Task: estimate the HSE06+SOC result for p-type conduction in 6H-ZnSe.
Answer: Seebeck coefficient at 600 K (doping 1e+18 per cm³) 585 μV/K, Seebeck coefficient at 600 K (doping 1e+19 per cm³) 387 μV/K, Seebeck coefficient at 600 K (doping 1e+20 per cm³) 197 μV/K and Seebeck coefficient at 600 K (doping 1e+21 per cm³) 71 μV/K

Q: What does HSE06+SOC give for p-type conduction in H1 La1 O1 [P4/nmm]?
A: The Seebeck coefficient at 600 K (doping 1e+21 per cm³) is 66 μV/K.

Q: What does HSE06+SOC give for n-type conduction in Be1 Cu2 S4 Si1 [I-42m]?
A: The Seebeck coefficient at 600 K (doping 1e+18 per cm³) is -677 μV/K, the Seebeck coefficient at 600 K (doping 1e+19 per cm³) is -480 μV/K, the Seebeck coefficient at 600 K (doping 1e+20 per cm³) is -291 μV/K and the Seebeck coefficient at 600 K (doping 1e+21 per cm³) is -144 μV/K.

Q: What does r2SCAN+SOC give for p-type conduction in hexagonal GaS?
A: The Seebeck coefficient at 600 K (doping 1e+21 per cm³) is 59 μV/K.